monoclinic AgGa₂S₃Br (Cm) was studied in DFT (LDA) (remark: doubtful: it includes the strain energy of another functional's geometry), where its ΔEf equals -0.68 eV/atom.

Within DFT (LDA), orthorhombic SrCaMgGa₇ (Pmm2) (1:1 superlattice) is found to have a density of states within about 0.4 eV of the Fermi energy of 0.253 states/eV per atom.

tetragonal La₂FeRuGe₂ (P-4m2) (1:1 superlattice) was studied in MACE-MPA-0 (machine-learned potential), where its bulk elastic modulus equals 53 GPa.

LiCuAl2S4 (I-4) was studied in DFT-HSE06, where its ΔEf equals -1.19 eV/atom.

Within DFT-r2SCAN, monoclinic TiNiGeSi (Pm) is found to have a density of states within about 0.4 eV of the Fermi energy of 0.521 states/eV per atom.

trigonal VMo₂ (P-3m1) was studied in RPA@r2SCAN, where its ΔEf equals -0.13 eV/atom.

Within DFT-PBEsol, hexagonal MgAu₂Al (P6₃/mmc) is found to have a cell volume per atom of 17.8 A^3/atom.

AgAu2InBi2 (P-4m2) was studied in DFT-r2SCAN (remark: doubtful: two programs disagree under PBEsol), where its index of refraction at 193 nm equals 0.946.